Simulation summary

- (001) TiTaO4 surface (P2/c, no. 13), 10.0 Å slab: v2-sregTM E_vac − E_CBM 3.74 eV
- (100) CaAg2GaS4 surface (I-42m, no. 121), 10.2 Å slab: PBEsol N(E) within ~0.2 eV of E_F 0.430 states/eV per atom
- Sr2BiSbO4BrCl (Pm, no. 6): PBEsol calculated energy gap 3.36 eV
- rock-salt MgSe: PBEsol lattice parameter a 5.448 Å, volumetric mass density 4.243 g cm⁻³, ⟨d_NN⟩ 2.724 Å, average distance from Se to its 6 nearest neighbors 2.724 Å [observed: a = 5.45 Å (rock-salt, 298 K), density 4.21 g/cm³ (rock salt)]
- Ni6Au2Sn4BiSb (P1): r2SCAN N(E) within ~0.4 eV of E_F 0.476 states/eV per atom, ΔH_mix relative to Ni3AuSn2Sb (Cm) and Ni3AuSn2Bi (Cm) 0.504 meV atom⁻¹
- VNi (P4/nmm), (001) surface, 10.8 Å film: PBEsol work function 3.86 eV
- WMo2Cr (F-43m, no. 216): PBEsol+SOC (remark: doubtful) magnetic moment per atom 0.05 μB per atom
- TiPt2Se3Te3 (P3m1, no. 156), Sb_Te (site 1 of 3), 1 of 12 replaced: HSE06+D3(BJ) net spin magnetic moment per cell 2.085 μ_B, max. atomic spin moment m_s 0.622 μ_B
- (11-20) Cu6InSn surface (P-6m2, no. 187), 10.9 Å slab: r2SCAN γ_surf 1.14 J m-2
- NaLuSe2 (R-3m): HSE06 lattice parameter a 4.060 Å, c lattice constant 20.88 Å, volumetric mass density 5.949 g cm⁻³, ⟨d_NN⟩ 2.873 Å, shortest interatomic distance 2.824 Å
- Ta2NbRh2Co7 (P4mm, no. 99), neutral Vac_Nb, 48-atom host supercell, chemical potentials taken from the elemental phases: MACE-MPA-0 (machine-learned potential) defect formation energy 3.42 eV
- Ti4AuAsN2 (P-6m2), Ge substituting for As, 1 in 4: PET-OMAD-S (machine-learned potential) energy of substitution 0.30 eV
- (10-11) RhCo4 surface (R-3m, no. 166), 4.4 Å slab: r2SCAN work function 4.62 eV
- Bi2Fe4O9 (Pbam), S substituting for O (site 3 of 4), 1 in 18: GW (G0W0@r2SCAN) (remark: not the ground state) calculated width of the largest electronic gap close to E_F 2.377 eV, calculated gap between the highest occupied and lowest unoccupied levels 2.377 eV [observed: undoped Bi2Fe4O9 (mullite-type, Pbam): optical gap 2.13 eV (powder, direct transition, calcined above 873 K, diffuse reflectance)]
- La9ScSn2 (P4/mmm, no. 123), neutral H_i, simulation box of 24 atoms: TM N(E) within ~0.4 eV of E_F 1.179 states/eV per atom
- YRhPt (Imma, no. 74), neutral Pt_Y, simulation box of 36 atoms: r2SCAN average outward displacement of the defect's nearest neighbors -0.060 Å, largest atomic shift in the host crystal 0.447 Å